Simulation summary

formula; symmetry; case; method; remark; result
amorphous InGaZnO4 of low density (4.75 g/cm³); -; "In atom (bonded to 6 O; 3.96 Å from the defect) at interstitial H (charge -1; as a hydroxyl; nearest metals Zn at 2.4 Å, In at 2.5 Å, Zn at 2.5 Å, Zn at 2.9 Å and Ga at 3.1 Å)"; LAK on r²SCAN geometries; "such values missed their lab check, which had only other elements; a learned potential made the glass; metals trap two of the electrons, and in HSE06 such forms are almost never as stable as charge +1; the sign means little, as η is near 1"; indium-115 quadrupolar coupling C_Q -196 MHz
substrate-free Hf0.5Zr0.5O2 film with a thickness of 8 cation layers, cut parallel to the (011) plane of the polar Pca21 crystal; -; polar axis c, Hf and Zr in alternate planes, at -1.5% biaxial strain, with 1 × (OH⁻ added on the positive face and H⁺ added on the negative face) per 36 Å² cell; r²SCAN+rVV10; not checked against measurements; "average bond distance in metal layer 1 counting from the positively polarised surface 2.076 Å; average bond distance in metal layer 2 counting from the positively polarised surface 2.122 Å; average bond distance in metal layer 3 counting from the positively polarised surface 2.133 Å; average bond distance in metal layer 4 counting from the positively polarised surface 2.130 Å; average bond distance in metal layer 5 counting from the positively polarised surface 2.129 Å; average bond distance in metal layer 6 counting from the positively polarised surface 2.129 Å"
Ni/Si-terminated NiSi(111) with adsorbed C2; -; -; r²SCAN+rVV10//rev-vdW-DF2; the same calculation in rev-vdW-DF2 missed its lab check; formation energy w.r.t. CH4(g) + H2(g) 3.79 eV
Nb; Im-3m, No. 229; unsupported nanowire of diameter 1.73 nm with its axis along [111], made, 37 atoms/cell, competing magnetic order, max. local moment 0.24 μB, net 0.18 μB/cell; r2SCAN; "magnetic here, unlike the bulk, perhaps spuriously; functionals differ widely on its moments; its moments gain little, and may vanish with more k-points"; ΔE per 37-atom cell with respect to the magnetic configuration with moments of up to 0.14 μB totalling 0.02 μB -0.001 eV
hydroxylated monoclinic ZrO2(-111) surface (4.5 bridging OH/nm²); -; "surface Zr atom (bonded to 6 O, and to N of the adsorbate; 1.5 Å below the adsorbate-free surface's top heavy atom) beside intact adsorbed SiMe2(NMe2)2, surface coverage 0.75 nm⁻²"; HSE06 ΔSCF on r²SCAN+rVV10 geometries; "its lab check passed, but had no case like this; a bond of the surface opens; less sure for a transition metal in a compound"; ΔBE(Zr 3d5/2) vs. the substrate peak -0.15 eV
gaseous GeCl(OH)⁻; -; doublet, anion of: chloro(hydroxo)germanium; ωB97X-D3(BJ); -; zero point energy (ZPE) 0.367 eV
a-Si3N4 with an areal density of 4.3 per nm² for NH2 and 4.3 per nm² for NH; -; "reaction Mo(CO)6 → MoC6O6(NH2)* (in which the surface's Si-N bond parts, with what it took from the surface in brackets) at a full inhibitor layer of acetylacetone (enol) (bound by Hacac + NH2* → C5H7O2* + NH3; 3.4 per nm²), less one molecule per cell,, cell footprint 1.16 nm²"; HSE06-D3(BJ)//r²SCAN+rVV10; "not checked against measurements; its edge-sharing tetrahedra may be unusually reactive; one patch of a glass that a learned potential made; the slab has a lower form"; energy of the adsorbed products relative to the separated reactants 0.23 eV
decomposition of surface-bound SiHI to SiH* and I* on Ru/Si-terminated CsCl-type RuSi (110); -; -; harmonic transition-state theory on optB88-vdW//rev-vdW-DF2; "the same calculation in rev-vdW-DF2 missed its lab check on barriers; the saddle is mainly another motion than the bond's breaking"; "lg(k_fwd/s⁻¹) at 200 °C 11.5; lg(k_fwd/s⁻¹) at 300 °C 11.6; lg(k_fwd/s⁻¹) at 400 °C 11.7; log10(k_rev/s⁻¹) at 300 °C, per site at unit coverages 10.0"
hydroxylated (101) face of α-cristobalite (SiO2) bearing 4.9 Q³ silanols per nm²; -; etch step (*O)3Si(SH) + HF(g) → (*O)3SiF + H2S(g) (HF replacing SH), computational cell spanning 1.63 nm² in the surface plane; HSE06-D3(BJ)//r²SCAN+rVV10; -; E_LUMO of the reacted slab (E_vac = 0, any gas product removed) -1.47 eV
bare Mo(110) vs. amorphous Si3N4 (4.3 nm⁻² NH2, 4.3 nm⁻² NH); -; "initial uptake of bis(tert-butylimido)bis(dimethylamido)molybdenum after the inhibitor butanal (100 Pa; a full layer wherever it stays), gas-phase precursor at a pressure of 10 Pa"; transition-state theory on rev-vdW-DF2//r²SCAN+rVV10 (no better than guessing on published processes); "this method missed its lab check on sticking probabilities; first steps on ideal surfaces, not a film's selectivity; one patch of a glass that a learned potential made; the slab has a lower form; this approach missed its lab check on selectivity; uptake on Mo(110) may be too low"; "log10(R_Mo(110)/R_Si3N4) for uptake at 150 °C -60.3; log10(R_Mo(110)/R_Si3N4) for uptake at 250 °C -49.2; log10(R_Mo(110)/R_Si3N4) for uptake at 350 °C -41.7"
monoclinic-phase HfO2(001) capacitor with Ti3AlC(001) electrodes; -; "Ti atom (bonded to 2 C at 2.09 to 2.10 Å and 4 Al at 2.78 to 2.99 Å; 4.1 Å into the electrode from the electrode's outer plane) in a stack"; LAK ΔSCF on r²SCAN geometries; "atoms' shifts narrowly missed their lab check; one small model of the interface; the stack's own moments are left out"; "BE(Ti 2p3/2) from the Fermi level after calibration against a single measured line 454.16 eV; Ti 2p chemical shift from the mean binding energy in the electrode interior 0.05 eV"
zinc-blende SiC (3C, F-43m) with 3.12% In substitution on the Si sublattice (1.5×10²¹ dopants/cm³); -; neutral dopants in a periodic supercell, undoped r2SCAN lattice parameters, without SOC; TASK on r²SCAN geometries; "not checked against measurements; its carriers are neither clearly free nor bound; the valence band edge is ill-defined"; "minority-spin VB edge shift (doped − undoped), lowest split level -0.420 eV; minority-spin spectral weight of the lowest level of the split valence band edge 31 %; energy of the second-lowest minority-spin VBM-derived level relative to the undoped VBM 0.260 eV; minority-spin spectral weight of the second-lowest level of the split valence band edge 65 %"